First-principles data

We ran GGA-PBEsol on CoMn4S8 [C2/m] and found that its V/N is 13.7 Å3/atom.

We ran DD-r2SCANH with spin-orbit coupling on tetragonal HgKCl3 [P4/mmm, no. 123] and found that its calculated energy gap is 3.61 eV.